Computed values

## monoclinic ordered Si0.5Ge0.125Sn0.375 (Cm), (001)-plane biaxial strain: -4.5%
SevenNet-0 (machine-learned potential) results
remark: doubtful: it relaxed to a cell whose proportions differ from the given one's by over 8%
energy relative to the unstrained cell: 23.58 meV/atom
mean in-plane stress, positive in tension: -3.316 GPa

## monoclinic In4Al4As7Sb (Pm), (001)-plane biaxial strain: -0.5%
PBE results
energy relative to the unstrained cell: 0.343 meV/atom
mean in-plane stress, positive in tension: -0.408 GPa

## tetragonal ordered Hf0.5Ti0.5O2 (I-4m2), (100)-plane biaxial strain: -1%
PBE results
energy relative to the unstrained cell: 2.626 meV/atom
mean in-plane stress, positive in tension: -3.187 GPa

## orthorhombic NbW6 (Fmmm), under uniaxial strain of -3% in the [100] direction
PET-MAD-S 1.6 (machine-learned potential) results
energy relative to the unstrained cell: 13.99 meV/atom
uniaxial stress, positive in tension: -9.217 GPa

## Zn2SO4 (P2/c), +0.75% biaxial strain in the (001) plane
MACE-MPA-0+D3(BJ) (machine-learned potential) results
energy relative to the unstrained cell: 0.155 meV/atom
mean in-plane stress, positive in tension: 0.237 GPa

## Ga2AlPAs2 (I-4m2), +3% biaxial strain in the (001) plane
GFN1-xTB (tight binding) results
energy relative to the unstrained cell: 10.04 meV/atom
mean in-plane stress, positive in tension: 2.283 GPa

## monoclinic HfPdSe4 (P2/m), (100)-plane biaxial strain: +3%
rev-vdW-DF2 results
energy relative to the unstrained cell: 11.65 meV/atom
mean in-plane stress, positive in tension: 2.738 GPa

## NaLi3Ta2Nb2O12 (Cm), +3% biaxial strain in the (001) plane
CHGNet 0.3.0+D3(BJ) (machine-learned potential) results
energy relative to the unstrained cell: 9.015 meV/atom
mean in-plane stress, positive in tension: 3.008 GPa